First-principles data

formula	system	functional	remark	result
freestanding HfO2 thin film with (111) orientation and 5 cation layers derived from the R3 bulk structure	indexed on a 5.1 × 5.1 × 5.1 Å cell, with 4 H2O taken up on each face per 44 Å² cell, faces named by its polarization as cut	r2SCAN+rVV10	not checked against measurements; the film left that phase as it relaxed, and what it became depends on the search	slab energy in excess of the bulk crystal and free H2O at 0 K, divided by the total area of both surfaces -0.563 J m-2; ΔE vs. bulk m-phase (P21/c) and free H2O at 0 K 34.4 meV per cation
free-standing ZrO2 slab (parent phase: cubic Fm-3m, orientation: (100), cation layers: 4)	before adsorption	r2SCAN+rVV10	not checked against measurements; the film left that phase as it relaxed, and what it became depends on the search	surface excess energy per unit area relative to the parent crystal, averaged over both sides 1.435 J m-2; relative energy ΔE referenced to monoclinic P21/c bulk 715.7 meV per cation; absolute vacuum-level difference between the two surfaces 0.00 eV